According to r2SCAN, orthorhombic Mo2Co3Ir3 in Amm2, orthorhombic has a computed band gap of 0.0 eV.
At the HSE06 level, CsTlCrCl6 in P312 shows a computed band gap of 1.0 eV.